First-principles data

Calculations on the (1 1 0) face of β-tin silicon (film thickness 11.8 Å) with WC (remark: doubtful: it includes the strain energy of another functional's geometry) yield a surface energy of 1.29 J/m2. Experimentally, Si (Fd-3m) has a surface energy of 1.81 J/m² (single crystal, (110) face, double cantilever beam).
With PET-OMat-S (machine-learned potential), we obtain for the (0 1 0) face of PdNiSi₂ in Pmc2₁ (film thickness 5.8 Å) a surface energy of 1.54 J/m2.
Calculations on the (1 1 0) face of Ti₃NbN₄ in P4/mmm (film thickness 8.6 Å) with GGA-PBEsol (remark: doubtful: it includes the strain energy of another functional's geometry) yield a surface energy of 1.57 J/m2.
Calculations on the (001) surface of karrooite (MgTi2O5) in Cmcm (15.0 Å film) with MACE-MPA-0 (machine-learned potential) yield a surface energy of 1.11 J/m2.
With RPBE, we obtain for the (1 1 0) face of Cd₂ZnTe₃ in Cmc2₁ (film thickness 8.8 Å) (remark: doubtful: it includes the strain energy of another functional's geometry) a surface energy of 0.15 J/m2.
Calculations on the (0 0 1) face of fcc iridium in Fm-3m (film thickness 15.3 Å) with GGA-PBEsol yield a surface energy of 3.25 J/m2.
With RPBE, we obtain for the (0 0 1) face of NaCl-type scandium antimonide (film thickness 14.7 Å) (remark: doubtful: it includes the strain energy of another functional's geometry) a surface energy of 0.41 J/m2.
With PET-MAD-S 1.6 (machine-learned potential), we obtain for the (1 1 0) face of cubic boron arsenide in F-43m (film thickness 15.2 Å) a surface energy of 1.60 J/m2.
With GGA-PBE, we obtain for the (11-20) face of barium hexafluorostannate (BaSnF₆) in R-3 (film thickness 11.4 Å) a surface energy of 0.17 J/m2.
With PET-OMat-S (machine-learned potential), we obtain for the (1 1 0) face of Sc₂InN₃ in I4/mmm (film thickness 6.9 Å) a surface energy of 0.94 J/m2.
With GGA-PBE, we obtain for the (11-20) surface of In2PAs in R3m (8.6 Å film) a surface energy of 0.48 J/m2.
Calculations on the (0001) face of rhombohedral antimony in R-3m (film thickness 11.1 Å) with LDA (VWN) (remark: doubtful: it includes the strain energy of another functional's geometry) yield a surface energy of 0.35 J/m2.
With GGA-PBE, we obtain for the (100) surface of Co2NiSi6 in I4/mmm (3.8 Å film) (remark: doubtful: it includes the strain energy of another functional's geometry) a surface energy of 1.49 J/m2.
With PET-MAD-S 1.6 (machine-learned potential), we obtain for the (11-20) face of InGa₃As₂Sb₂ in P3m1 (film thickness 6.4 Å) a surface energy of 0.46 J/m2.
With Vashishta (force field), we obtain for the (1 0 0) face of low cristobalite (silica) (film thickness 10.2 Å) a surface energy of 0.30 J/m2. Experimentally, SiO2 (amorphous) has a mean surface energy of 0.27 J/m² (surface enthalpy).
With PBE+D3(BJ), we obtain for the (1 1 0) face of Hg₂SeTe in Pmc2₁ (film thickness 3.9 Å) a surface energy of 0.23 J/m2.
Calculations on the (1 0 0) face of Ga₂AlSb₃ in Imm2 (film thickness 8.7 Å) with rVV10 (remark: doubtful: it includes the strain energy of another functional's geometry) yield a surface energy of 0.62 J/m2.
With DFT-LDA, we obtain for the (100) surface of tetragonal YOCl in P4/nmm (9.8 Å film) (remark: doubtful: it includes the strain energy of another functional's geometry) a surface energy of 1.10 J/m2.
With GGA-PBEsol, we obtain for the (11-20) face of O3-potassium chromium disulfide (film thickness 7.2 Å) a surface energy of 0.64 J/m2.
With SevenNet-0 (machine-learned potential), we obtain for the (001) surface of monoclinic ZrO2 in P21/c (10.4 Å film) a surface energy of 1.22 J/m2. Experimentally, ZrO2 (monoclinic, P21/c) has a mean surface energy of 2.9 J/m² (surface enthalpy, hydrated surface, averaged over facets, calorimetry on nanoparticles).
Calculations on the (1 0 0) face of PdNi₅ in C2/m (film thickness 7.5 Å) with MACE-MPA-0 (machine-learned potential) yield a surface energy of 2.47 J/m2.
With DFT-LDA, we obtain for the (0 0 1) face of triclinic ruthenium tetraphosphide (film thickness 18.5 Å) a surface energy of 1.87 J/m2.
Calculations on the (11-20) face of TlPb in R-3m (film thickness 10.3 Å) with SevenNet-0 (machine-learned potential) yield a surface energy of 0.17 J/m2.
With r2SCAN+rVV10, we obtain for the (11-20) surface of BiGaO3 in R3c (8.3 Å film) (remark: doubtful: it includes the strain energy of another functional's geometry) a surface energy of 1.38 J/m2.
With GGA-PBE, we obtain for the (10-10) face of SiPb in P6₃mc (film thickness 7.7 Å) a surface energy of 0.49 J/m2.
With PET-MAD-S 1.6 (machine-learned potential), we obtain for the (11-20) face of PbSnSb₂ in R3m (film thickness 4.1 Å) a surface energy of 0.20 J/m2.
Calculations on the (0001) face of trigonal tellurium (film thickness 7.9 Å) with GGA-PBE (remark: doubtful: it includes the strain energy of another functional's geometry) yield a surface energy of 0.61 J/m2.
With GGA-PBEsol, we obtain for the (1 1 0) face of CoNiSnSi in P4mm (film thickness 6.8 Å) (remark: doubtful: it includes the strain energy of another functional's geometry) a surface energy of 0.93 J/m2.
Calculations on the (1 0 1) face of cooperite (platinum(II) sulfide) (film thickness 9.0 Å) with PET-OMat-S (machine-learned potential) yield a surface energy of 0.81 J/m2.
Calculations on the (1 0 1) face of ScMo₂Ga₄ in I4/mmm (film thickness 8.2 Å) with GGA-PBEsol yield a surface energy of 1.59 J/m2.
With GGA-PBEsol, we obtain for the (1 0 1) face of indium monotelluride (InTe) in I4/mcm (film thickness 5.4 Å) a surface energy of 0.22 J/m2.
Calculations on the (10-10) face of ScAlN₂ in R-3m (film thickness 4.4 Å) with GGA-PBEsol yield a surface energy of 2.86 J/m2.